Simulation summary

K2AcNb3O9 [P4/mmm] was studied in PBEsol, where its electrical resistivity of a square nanowire 8 nm wide at 300 K equals 34.3 uOhm cm.